{"compound": "(101)-oriented alpha-cristobalite SiO2 with 4.9 Q3 Si-OH surface sites per nm²", "system": "band of the C-C stretch of CH bonded to two C and Mg (mixed with the bend of CH bonded to two C and Mg; the higher in wavenumber of 2 such; 2 modes per cell) at the reacting site after the step O-SiMe3* + MgCp2 → O-Mg(C5H5)* + Si(C5H5)Me3 (earlier: SiMe3(NMe2) binds at O-H and loses NMe2 as HNMe2), 1.6 nm² cell", "method": "PBEsol", "remark": "such values missed their lab check in r2SCAN+rVV10; the product may have lower forms", "intensity-weighted harmonic frequency ΣI_iω_i/ΣI_i [cm^-1]": 1358}